DFT results

When a (100) slab of La₂NBi (space group P4/nmm, No. 129) (d_slab = 4.8 Å) is calculated with DFT-PBEsol, the surface energy is 0.77 J/m2.
We ran r2SCAN+D3(BJ) on a (001) slab of Sc₅S₂ (space group C2/c, No. 15) (d_slab = 12.4 Å) (remark: doubtful: it includes the strain energy of another functional's geometry) and found that its surface energy is 1.55 J/m2.
We ran DFT (r2SCAN) on the (100) surface of SnTe5 (space group P2/m) (11.0 Å film) and found that its surface energy is 0.27 J/m2.
We ran SCAN+rVV10 on a (110) slab of IrTaHf₂ (space group P4/mmm, No. 123) (d_slab = 9.2 Å) (remark: doubtful: it includes the strain energy of another functional's geometry) and found that its surface energy is 2.22 J/m2.
When a (110) slab of La₂MgCa (space group P4/mmm, No. 123) (d_slab = 14.1 Å) is calculated with DFT (LDA) (remark: doubtful: it includes the strain energy of another functional's geometry), the surface energy is 0.77 J/m2.
When the (101) surface of Ir4Cu (space group I4/m) (6.4 Å film) is calculated with r2SCAN+SOC (remark: doubtful: it includes the strain energy of another functional's geometry), the surface energy is 2.96 J/m2.
When a (010) slab of HgTi₂Br₄ (space group C2/m, No. 12) (d_slab = 5.2 Å) is calculated with HISS (remark: doubtful: it includes the strain energy of another functional's geometry), the surface energy is 0.08 J/m2.
When a (0001) slab of CuCo₂Sc₄ (space group R3̄m, No. 166) (d_slab = 14.1 Å) is calculated with hybrid DFT (HSE06) (remark: doubtful: it includes the strain energy of another functional's geometry), the surface energy is 1.16 J/m2.
We ran BEEF-vdW on a (010) slab of RuMoGe₄ (space group P2₁/m, No. 11) (d_slab = 3.5 Å) (remark: doubtful: it includes the strain energy of another functional's geometry) and found that its surface energy is 1.27 J/m2.
We ran DFT (r2SCAN) on a (110) slab of PtTmSb (space group F4̄3m, No. 216) (d_slab = 4.6 Å) and found that its surface energy is 0.90 J/m2.
When a (110) slab of ZnZr₃O (space group Cmcm, No. 63) (d_slab = 6.5 Å) is calculated with SevenNet-0 (machine-learned potential), the surface energy is 1.10 J/m2.
We ran r2SCAN+rVV10 on a (100) slab of Hg₅Mn₂ (space group P4/mbm, No. 127) (d_slab = 9.7 Å) (remark: doubtful: it includes the strain energy of another functional's geometry) and found that its surface energy is 0.78 J/m2.
When a (100) slab of BeCN₂ (space group I4̄m2, No. 119) (d_slab = 11.8 Å) is calculated with DFT (r2SCAN), the surface energy is 0.50 J/m2.
We ran hybrid DFT (HSE06) on a (112̄0) slab of ZnCa (space group R3̄m, No. 166) (d_slab = 10.9 Å) (remark: doubtful: it includes the strain energy of another functional's geometry) and found that its surface energy is 0.75 J/m2.
We ran DFT-PBEsol on a (112̄0) slab of B₄P₂AsSb (space group R3m, No. 160) (d_slab = 8.4 Å) and found that its surface energy is 1.47 J/m2.
We ran hybrid DFT (HSE06) on a (112̄0) slab of AlGaPAs (space group P3m1, No. 156) (d_slab = 5.9 Å) and found that its surface energy is 0.79 J/m2.
We ran SevenNet-l3i5 (machine-learned potential) on a (110) slab of Co₄IrFe (space group Pmmm, No. 47) (d_slab = 4.1 Å) (remark: not the ground state) and found that its surface energy is 1.79 J/m2.
When a (100) slab of Pd₂HfSi₂ (space group I4/mmm, No. 139) (d_slab = 3.9 Å) is calculated with DFT-PBEsol, the surface energy is 1.78 J/m2.
We ran DFT (r2SCAN) on a (101̄0) slab of NiScMg (space group P6̄2m, No. 189) (d_slab = 18.2 Å) and found that its surface energy is 1.26 J/m2.
When the (110) surface of Ca3AgIn2 (space group P4/mmm) (7.8 Å film) is calculated with DFT-PBEsol, the surface energy is 0.72 J/m2.
We ran DFT (r2SCAN) on a (001) slab of aluminum niobate (AlNbO₄) (space group P2/c, No. 13) (d_slab = 7.3 Å) and found that its surface energy is 1.62 J/m2.
We ran r2SCAN+SOC on a (010) slab of Mo₂W₃Nb (space group Imma, No. 74) (d_slab = 9.5 Å) (remark: doubtful: it includes the strain energy of another functional's geometry) and found that its surface energy is 3.92 J/m2.
We ran r2SCAN+D4 on a (100) slab of Cs₂TeCl₄Br₂ (space group I4/mmm, No. 139) (d_slab = 7.5 Å) and found that its surface energy is 0.15 J/m2.
When the (100) surface of MgLaAgSi2 (space group I-4m2) (8.5 Å film) is calculated with hybrid DFT (HSE06) (remark: doubtful: it includes the strain energy of another functional's geometry), the surface energy is 1.26 J/m2.
When the (100) surface of Ti2RuNiGe2 (space group Pmn21) (11.4 Å film) is calculated with DFT-PBEsol, the surface energy is 2.31 J/m2.
When a (010) slab of AgAu₄Pt (space group Cmc2₁, No. 36) (d_slab = 22.1 Å) is calculated with hybrid DFT (HSE06) (remark: doubtful: it includes the strain energy of another functional's geometry), the surface energy is 1.05 J/m2.
We ran DFT-PBEsol on a (100) slab of Al₅AuPtSr (space group Imm2, No. 44) (d_slab = 4.1 Å) and found that its surface energy is 1.26 J/m2.
When the (110) surface of MoPt2 (space group Immm) (6.8 Å film) is calculated with r2SCAN+SOC (remark: doubtful: it includes the strain energy of another functional's geometry), the surface energy is 2.13 J/m2.
We ran DFT (r2SCAN) on the (010) surface of PdNiSn4 (space group P21/c) (13.9 Å film) and found that its surface energy is 0.72 J/m2.
When the (11-20) surface of BeCd2ZnS4 (space group R3m) (3.8 Å film) is calculated with hybrid DFT (HSE06), the surface energy is 0.22 J/m2.
We ran DFT (r2SCAN) on a (100) slab of ZnCo₂Sc₂ (space group Immm, No. 71) (d_slab = 9.8 Å) and found that its surface energy is 1.83 J/m2.
When a (101) slab of NbTa₂O₆ (space group P4₂/mnm, No. 136) (d_slab = 8.6 Å) is calculated with DFT-PBEsol, the surface energy is 1.72 J/m2.